Computed values

Crystal, Symmetry, Method, Result
Cs2Tb2HfTe6, "C2/m, #12", r²SCAN+rVV10, distance to the next valence band 0.00 eV
BiSc3(BO3)4, R32, DFT (r2SCAN), quadrupole coupling size (Sc) 9.56 MHz; highest NQR line (Sc) 2.05 MHz